1. Ge(100)-(2×1) with the dangling bond of each dimer atom saturated by H, band of the Ge-H stretch of GeH bonded to three Ge (4 modes per cell) at the reacting site before the step Ge-H* + Hf(NMe2)4 → Ge-Hf(NMe2)3* + HNMe2, slab model with a cell area of 1.3 nm²: r²SCAN+rVV10 (remark: not checked against measurements; this method's intensities are noisy on Si and Ge, and weak ones by twofold or more) per-cell infrared absorption intensity for light polarized normal to the surface 110 km/mol
2. hexagonal strontium nickel germanide (SrNi₂Ge) [P6₃/mmc, hexagonal], (101̄0) surface orientation, in-plane transport direction orthogonal to [1̄21̄0], no grain boundaries, purely diffuse surface scattering: r²SCAN + a Boltzmann size-effect model (remark: not checked against measurements; its bulk resistivity comes from a calculation that missed its lab check) film resistivity ρ at t = 5 nm, T = 295 K 238 μΩ cm, film resistivity ρ at t = 10 nm, T = 295 K 168 μΩ cm, film resistivity ρ at t = 20 nm, T = 295 K 129 μΩ cm
3. Y/Cl co-substituted anatase TiO₂ with 1 Y on the Ti sublattice and 1 Cl on the O sublattice per 16 f.u., lowest-energy config. found, stress = 0, SG Pm, ideal anatase axes a ≤ b: PBEsol (remark: not checked against measurements; includes local shifts around the defects) mean Ti polar displacement ⟨u_a⟩ 0.034 angstrom, b component of the average Ti polar displacement 0.000 angstrom, mean Ti polar displacement along the c axis 0.002 angstrom
4. amorphous In-Zn-O with In:Zn = 5:1, O atom (neighbours In at 2.12 Å (which has 4 O), In at 2.23 Å (4 O), In at 2.25 Å (6 O), In at 2.33 Å (6 O); 2.53 Å from the defect) at an O vacancy (charge +1; the missing O was bonded to 3 In and 1 Zn; nearest metals In at 1.7 Å, Zn at 2.4 Å, In at 2.7 Å, In at 2.9 Å and In at 2.9 Å): r2SCAN (remark: a learned potential made the glass; it may ionize in a larger cell; this form is never the stable one in HSE06) s-like net spin within the atom's PAW radius 0.007 electrons, p-orbital spin population in the atom's PAW sphere 0.043 electrons